Computed values

When HP1-SiS2 (P21/c) (-1.2% uniaxial strain along [001]) is calculated with rev-vdW-DF2, the harmonic average of the effective mass of holes over crystal directions is 1.331 m₀, the energy relative to the unstrained structure is 0.547 meV per atom and the σ_uniaxial (tensile > 0) is -0.608 GPa.
We ran LDA on tetragonal ordered Li0.5Na0.5AlSe2 (I-42m) and found that its harmonic average of the effective mass of holes over crystal directions is 1.113 m₀.
When beta-AgGaO2 ((100) biaxial strain, ε = +1%) is calculated with TM (remark: doubtful: the gap is so narrow that the bands may be inverted), the harmonic average of the effective mass of holes over crystal directions is 4.662 m₀.
We ran r2SCAN on monoclinic CaOF (C2/m) ((001) biaxial strain, ε = +1.2%) (remark: doubtful) and found that its harmonic average of the effective mass of holes over crystal directions is 7.515 m₀.
We ran r2SCAN on triclinic ordered CuZn0.5Cd0.5GaS3 (P1) and found that its harmonic average of the effective mass of holes over crystal directions is 0.491 m₀.
We ran HLE16 on trigonal ZrTi2Pt3Si3 (P3m1) ((0001) biaxial strain, ε = +2%) and found that its harmonic average of the effective mass of holes over crystal directions is 0.723 m₀.
We ran PBEsol on monoclinic ZnTlGaSe2Te2 (C2) (using the ZnInGaSe2Te2 cell parameters) (remark: doubtful: the gap is so narrow that the bands may be inverted) and found that its harmonic average of the effective mass of holes over crystal directions is 0.122 m₀.
We ran SCAN+rVV10 on Sc2S2Se (Immm) (+1.5% shear strain between [001] and [100]) (remark: doubtful) and found that its harmonic average of the effective mass of holes over crystal directions is 0.350 m₀.